Simulation summary

crystal & space group & case & theory & remark & average outward movement of the atoms coordinating the defect site [Å] & displacement d$_{max}$ of the most displaced host atom [Å] \\
\hline
GeSi$_2$N$_4$ & I-42d & neutral vacancy on the nitrogen sublattice, calculated in a cell of 28 atoms & DFT (PBE) & - & -0.063 & 0.102 \\
FePt$_2$Hg & P4/mmm & neutral vacancy on the iron sublattice, calculated in a cell of 32 atoms & DFT (PBE) & - & -0.044 & 0.074 \\
CoFe & Pm-3m & neutral cobalt on the iron site, calculated in a cell of 32 atoms & DFT (PBEsol) & - & 0.020 & 0.030 \\
ZrTiSn$_2$S$_8$ & C2/m & neutral vacancy on the tin sublattice, calculated in a cell of 24 atoms & DFT (r2SCAN) & - & -0.183 & 0.849 \\
TiPt$_3$SSe$_7$ & Pm & neutral vacancy on the selenium sublattice (site 6 of 7), calculated in a cell of 24 atoms & PBE+D3(BJ) & - & 0.006 & 0.078 \\
Ge$_3$Si$_3$N$_8$ & P-6 & neutral vacancy on the silicon sublattice, calculated in a cell of 28 atoms & DFT (PBEsol) & - & 0.098 & 0.204 \\
MoCrTe4 & P-6m2 & neutral Te vacancy (next to 3 Cr), 24-atom cell & rev-vdW-DF2 & - & 0.432 & 1.627 \\
nickeline (nickel monoarsenide) & - & neutral vacancy on the nickel sublattice, calculated in a cell of 32 atoms & DFT (PBEsol) & - & -0.047 & 0.119 \\
Bi2RuFeO6 & R3 & neutral Bi vacancy (site 1 of 2), 30-atom cell & DFT (PBE) & not the ground state; doubtful & 0.264 & 0.644 \\
WMoS2Se2 & P3m1 & neutral W vacancy (next to 6 Se), 36-atom cell & PBE+D3(BJ) & - & -0.103 & 0.112 \\
Ga$_3$AsSb$_2$ & I-4m2 & neutral antimony on the gallium site (next to 4 Sb), calculated in a cell of 30 atoms & DFT (PBEsol) & - & 0.261 & 0.262 \\
4H-germanium & - & neutral lattice vacancy (site 2 of 2), calculated in a cell of 32 atoms & DFT (PBE) & - & -0.147 & 0.403 \\
MgZn2O3 & P3m1 & neutral Zn vacancy (site 4 of 4), 36-atom cell & DFT (PBEsol) & - & 0.261 & 0.299 \\
InAlP$_2$ & P3m1 & neutral vacancy on the indium sublattice, calculated in a cell of 36 atoms & DFT (PBEsol) & - & -0.345 & 0.434 \\
Co$_4$GeSi$_3$ & R3 & neutral cobalt on the germanium site, calculated in a cell of 32 atoms & DFT (PBEsol) & - & -0.026 & 0.092 \\
RbBe$_2$BO$_3$F$_2$ & R32 & neutral vacancy on the boron sublattice, calculated in a cell of 36 atoms & DFT (PBE) & - & 0.116 & 0.116 \\
Mg$_5$In & P-62m & neutral indium on the magnesium site (next to 2 In and 10 Mg), calculated in a cell of 36 atoms & DFT (PBEsol) & - & 0.007 & 0.066 \\
B2 nickel monoaluminide & Pm-3m & neutral vacancy on the aluminum sublattice, calculated in a cell of 32 atoms & DFT (PBEsol) & - & -0.009 & 0.030 \\
Hf2ZrSnO8 & Pmmm & neutral O vacancy (next to 2 Hf and 1 Zr), 24-atom cell & DFT (PBEsol) & - & -0.002 & 0.087 \\
SiGe & Pmma & neutral vacancy on the silicon sublattice, calculated in a cell of 32 atoms & DFT (PBEsol) & - & -0.253 & 0.354 \\
Al2AsPO8 & P222 & neutral O vacancy (next to 1 Al and 1 As), 24-atom cell & PBE+D3(BJ) & - & 0.614 & 1.551 \\
GeSi2O6 & C2 & neutral O vacancy (site 1 of 3), 36-atom cell & DFT (PBEsol) & - & -0.279 & 0.428 \\
TiCoSi & P31m & neutral cobalt on the silicon site (next to 6 Co and 3 Ti), calculated in a cell of 27 atoms & DFT (PBE) & - & -0.059 & 0.244 \\
WMo$_3$Se$_3$Te$_5$ & Pm & neutral vacancy on the selenium sublattice (next to 2 Mo and 1 W), calculated in a cell of 24 atoms & PBE+D3(BJ) & - & 0.091 & 0.120 \\